Calculated properties

| Formula | Symmetry | Case | Theory | Result |
|---|---|---|---|---|
| Ru2NiCuAl2 | P4mm | neutral antisite Ni on the Al sublattice (8-fold site), 24-atom supercell | LDA | density of states within about 0.4 eV of the Fermi energy 0.917 states/eV per atom |
| Sc4HfN4 | R-3m | - | MACE-MPA-0 (machine-learned potential) | cell volume per atom 13 Å³ per atom |